DFT-r2SCAN predicts that a neutral missing S atom (5-fold site) in CuThKS3 (Cmcm) (calculated in a cell of 36 atoms) has a largest displacement magnitude among host-lattice atoms of 0.522 Å.